Q: What does HSE06 give for MgTiNi2 (space group Fm-3m) (on the lattice of MgZrNi2)?
A: The magnetization M is 0.50 μ_B/atom.

Task: estimate the PET-OMAD-S (machine-learned potential) result for TaRh<sub>2</sub>Zn (space group No. 139) (remark: without LO-TO splitting).
Answer: maximum zone-center phonon frequency (no LO-TO splitting) 211 cm^-1

Q: What does PBEsol+SOC give for Co<sub>3</sub>Si (space group No. 221)?
A: The electronic DOS in a window of about ±0.2 eV centered on the Fermi energy is 1.642 states/eV per atom, the largest atomic spin magnetic moment is 0.926 μ_B and the maximum absolute m<sub>orb</sub> over all atomic sites is 0.066 μ_B.

Q: What does HSE06 give for Ga<sub>3</sub>AlP<sub>2</sub>Sb<sub>2</sub> (space group No. 156) (uniaxially strained by -1% along [11-20])?
A: The strain energy per atom is 0.800 meV/atom and the σ (uniaxial, tension positive) is -1.067 GPa.

Task: estimate the HSE06 result for In<sub>5</sub>GaP<sub>5</sub>As (space group No. 25) (remark: doubtful: it includes the strain energy of another functional's geometry).
Answer: ΔE<sub>f</sub> -0.35 eV/atom

Task: estimate the HSE03 result for InGaAl2N4 (space group I-42m).
Answer: computed minimum direct energy gap 2.912 eV

Q: What does rVV10 give for W<sub>2</sub>CrSe<sub>4</sub>Te<sub>2</sub> (space group No. 156) (uniaxially strained by -3.6% along [0001]) (remark: not the ground state; doubtful)?
A: The computed minimum direct energy gap is 0.611 eV.

Q: What does HSE06 give for PdAuNiSn<sub>2</sub> (space group No. 156) (+0.5% (10-10) biaxial strain)?
A: The computed VBM–CBM gap is 0.00 eV.

Task: estimate the r2SCAN result for SrRhSi (space group P4/nmm) (remark: without LO-TO splitting).
Answer: maximum zone-center phonon frequency (no LO-TO splitting) 359 cm^-1

Q: What does r2SCAN0 give for Ba<sub>3</sub>SeO<sub>6</sub> (space group No. 148)?
A: The computed minimum direct energy gap is 5.721 eV.

Task: estimate the HSE06 result for YFe<sub>2</sub>GeSi (space group No. 107) (-0.75% (001) biaxial strain) (remark: doubtful: the run may have ended in a false, metastable or unconverged electronic or spin state).
Answer: magnetization M 0.50 μ_B/atom

Task: estimate the PBEsol result for AgF (space group No. 194) (+2.4% (0001) biaxial strain) (remark: without LO-TO splitting).
Answer: maximum zone-center phonon frequency (no LO-TO splitting) 319 cm^-1